Task: estimate the HSE06 on r2SCAN geometries result for an H atom (neighbours Zn at 1.54 Å (which has 3 O), Ga at 1.83 Å (4 O); nearest O at 2.22 and 2.55 Å) at an O vacancy with one H 3.3 Å away (charge -1; as H on metal; the missing O was bonded to 2 Ga and 1 Zn; the metals nearest to the vacant site are Ga at 1.6 Å, In at 2.0 Å, Ga at 2.2 Å, Zn at 3.3 Å and In at 3.7 Å) in amorphous In-Ga-Zn oxide (In:Ga:Zn = 10:1:1) (remark: such values missed their lab check, which had only other elements; a learned potential made the glass; it may ionize in a larger cell; metals trap two of the electrons, and in HSE06 such forms are almost never as stable as charge +1; includes a lasting rearrangement of the glass).
Answer: quadrupole coupling C_Q of ²H 0.085 MHz and field-gradient asymmetry η 0.29